DFT results

r2SCAN+rVV10 predicts that cubic Cs$_{2}$LiEuI$_{6}$ (Fm$\bar{3}$m) has a magnetisation μ$_{0M}$ of 0.16 T and a spin polarisation P(E$_{F}$) of 76 %.

r2SCAN gives monoclinic YZn$_{11}$Ge (C2/m) a Ge 4p electron count per atom (filled states) of 3.9 and an occupied Ge 4p band center relative to the Fermi level of -4.26 eV.

r2SCAN predicts that BaAu4Zn2 (I4/mmm) has an interband ε$_{2}$ at 3 eV of 8.4 and an interband ε$_{2}$ at 5 eV of 4.7.

r2SCAN predicts that beta-silver telluride (P2$_{1}$/c) has a D(E$_{F}$) of 0.013 per eV per atom.